Simulation summary

transition-state theory on HSE06-D3(BJ)//r²SCAN+rVV10 gives the etch step (*O)3SiF + H2O(g) → (*O)2SiF(OH) + *OH (H2O breaking the Si-O back bond) on a-SiO2 (1.4 free OH nm⁻²) (reacting Si: initial d(Si-F) = 1.58 Å, d(Si-O) = 1.63, 1.63, 1.65 Å, 1.65 Å bond broken, 1.45 nm² supercell) (remark: r2SCAN+rVV10 missed its lab check on barriers; a higher saddle may lie on the way; one patch of a glass that a learned potential made; one site of one small amorphous model; the barrier may be largely the molecule's release from another site; the surface is metastable, as it has a lower form) a log10 of the rate of crossing the barrier in s⁻¹ (from the gas at 1 Torr, per free site, 250 °C) of -3.7, a log10 of the rate of crossing the barrier in s⁻¹ (from the gas at 1 Torr, per free site, 600 °C) of -1.5, a log10 of the rate constant of crossing the barrier in s⁻¹ (from the adsorbed state, 25 °C) of -9.4, a log10 of the rate constant of crossing the barrier in s⁻¹ (from the adsorbed state, 250 °C) of 0.1 and a log10 of the rate constant of crossing the barrier in s⁻¹ (from the adsorbed state, 600 °C) of 5.1.